Simulation summary

Q: What does vdW-DF-C09 give for MgSc₂CSb (space group P2/m)?
A: The mean density of states in a window of roughly ±0.4 eV centred on EF is 0.476 states/eV per atom.

Q: What does PBEsol+DMFT give for W substituting for Mo in Ba2YMoO6 (space group Fm-3m) (1 in 4)?
A: The largest persistent d-electron local moment in the paramagnet is 1.003 Bohr magnetons and the largest instantaneous d-shell magnetic moment is 1.743 Bohr magnetons.

Task: estimate the mBEEF result for AuCuGa₂O₄ (space group P6̄m2).
Answer: reciprocal of the direction-averaged inverse hole effective mass 0.442 m_e

Task: estimate the hybrid DFT (HSE06) result for a neutral vacant Ga site (Va(Ga)) (site 2 of 2) in HgGa₂S₂Se₂ (space group C2) (supercell of 35 atoms) (remark: doubtful).
Answer: theoretical width of the largest electronic gap close to EF 1.181 eV